r²SCAN predicts that hexagonal TmRhSn(10-10) surface in P-62m (outermost layer half a plane of TmRhSn, subsurface Sn) has a work function of 3.90 eV.

r²SCAN predicts that tetragonal Mn<sub>3</sub>Pt(111) surface in P-4m2 (outermost layer Mn<sub>3</sub>Pt, subsurface Mn<sub>3</sub>Pt) has a work function of 4.48 eV.